{"compound": "FeNi2PdN", "space_group": "P4/mmm", "method": "r2SCAN", "site moments (Fe) [μB]": 2.88, "site moments (Ni) [μB]": 0.47, "site moments (Pd) [μB]": 0.35}
{"compound": "Rb4CuZn3F12", "space_group": "I4/mmm, No. 139", "method": "r2SCAN+U", "site moments (Cu) [μB]": 0.81}
{"compound": "CrFe4Ir", "space_group": "F-43m, No. 216", "method": "r2SCAN", "site moments (Cr) [μB]": -3.36, "site moments (Fe) [μB]": 2.72, "site moments (Ir) [μB]": 0.56}
{"compound": "MnIrGe", "space_group": "Pnma, No. 62", "method": "r2SCAN", "site moments (Mn) [μB]": 3.97, "site moments (Ir) [μB]": 0.15, "site moments (Ge) [μB]": -0.05}
{"compound": "LiPdH2F8", "space_group": "P-1, No. 2", "method": "r2SCAN+rVV10", "site moments (Pd) [μB]": 0.35}
{"compound": "Y2MnAl3", "space_group": "R-3m", "method": "r2SCAN", "site moments (Y) [μB]": -0.03, "site moments (Mn) [μB]": 3.73, "site moments (Al) [μB]": -0.05}
{"compound": "Rb2MnI6", "space_group": "Fm-3m", "method": "r2SCAN+U+rVV10", "site moments (Mn) [μB]": 4.13, "site moments (I) [μB]": -0.14}
{"compound": "K3AgF6", "space_group": "P21/c, No. 14", "method": "r2SCAN", "site moments (Ag) [μB]": 0.96}
{"compound": "Ca3Am2Sb3O14", "space_group": "C2/m, No. 12", "method": "r2SCAN", "site moments (Am) [μB]": 5.03}
{"compound": "barium cuprate", "space_group": "R-3m, No. 166", "method": "r2SCAN", "site moments (Cu) [μB]": 0.45, "site moments (O) [μB]": 0.24}
{"compound": "V6Mo5Co", "space_group": "Immm", "method": "r2SCAN", "site moments (Co) [μB]": 1.21}
{"compound": "ordered Ti3In0.75Ga0.25", "space_group": "P4/mmm, No. 123", "method": "r2SCAN", "site moments (Ga) [μB]": -0.09}